Calculated properties

Ba2CuAuO4 (P4/mmm), -3% biaxial strain in the (100) plane, other dimensions held by SevenNet-0 (machine-learned potential) => energy relative to the unstrained cell 17.07 meV/atom, mean in-plane stress, positive in tension -5.410 GPa
Ga3AlN4 (P-43m), +1.6% biaxial strain in the (001) plane by MS-B86bl => energy relative to the unstrained cell 3.521 meV/atom, mean in-plane stress, positive in tension 3.449 GPa
Ca3Sb2S4Te2 (R-3m), +1.5% biaxial strain in the (0001) plane, other dimensions held by rVV10 => energy relative to the unstrained cell 4.217 meV/atom, mean in-plane stress, positive in tension 1.617 GPa
AuCd-type MoIr, uniaxial strain ∥ [001]: -3%, transverse dimensions constant by MACE-MPA-0 (machine-learned potential) => energy relative to the unstrained cell 26.81 meV/atom, uniaxial stress, positive in tension -20.18 GPa
Zr2CoNi (P21/m), +1% biaxial strain in the (001) plane, other dimensions held by MACE-MPA-0 (machine-learned potential) => energy relative to the unstrained cell 2.881 meV/atom, mean in-plane stress, positive in tension 2.701 GPa
hexagonal Sn2PbSi (#187), uniaxial strain ∥ [0001]: -3%, transverse dimensions constant by r2SCAN+SOC => energy relative to the unstrained cell 8.755 meV/atom, uniaxial stress, positive in tension -3.068 GPa
monoclinic zirconium titanate (#5), +1.5% biaxial strain parallel to (001) by r2SCAN => energy relative to the unstrained cell 3.768 meV/atom, mean in-plane stress, positive in tension 3.087 GPa
rhombohedral CdZn4Se2Te3 (#160), uniaxially strained by +2% along [1-100] by r2SCAN+D4 => energy relative to the unstrained cell 2.108 meV/atom, uniaxial stress, positive in tension 1.250 GPa